Computed values

r²SCAN + T-matrix gives a silicon interstitial defect in c-boron nitride (charge +2) (remark: not checked against measurements; the defect's scattering is probably a little low; a charged defect's resonance can depend on the cell's size) a lowest-lying phonon scattering resonance frequency, phase-shift derived, sharp or broad of 4.5 THz. PBEsol (partly with r²SCAN force constants) + T-matrix predicts that an iron dopant on a silicon site in beta-silicon carbide (charge +2, 2 unpaired electrons) (remark: not checked against measurements; the defect's scattering is probably a little low; a charged defect's resonance can depend on the cell's size; leaves out scattering by the defect's spin or reorientation; from a small supercell, whose images affect the defect strongly) has a lowest-lying phonon scattering resonance frequency, phase-shift derived, sharp or broad of 6.9 THz. r²SCAN + T-matrix gives a silver dopant on a zinc site in B4 zinc oxide (charge -1) (remark: not checked against measurements; the defect's scattering is probably a little low; a charged defect's resonance can depend on the cell's size; rough, as an atom is too loosely held to be harmonic) a lowest-lying phonon scattering resonance frequency, phase-shift derived, sharp or broad of 1.2 THz. r²SCAN + T-matrix predicts that a strontium dopant on a gallium site in ZnInGaO4 (indium gallium zinc oxide) (R3m, no. 160) (ordered model, charge -1) (remark: not checked against measurements; the defect's scattering is probably a little low; a charged defect's resonance can depend on the cell's size; the real, disordered material conducts heat much less well) has a lowest-lying phonon scattering resonance frequency, phase-shift derived, sharp or broad of 2.0 THz. r²SCAN + T-matrix gives an arsenic dopant on an oxygen site in sapphire (alumina) (charge -1) (remark: not checked against measurements; the defect's scattering is probably a little low; a charged defect's resonance can depend on the cell's size) a lowest-lying phonon scattering resonance frequency, phase-shift derived, sharp or broad of 3.5 THz.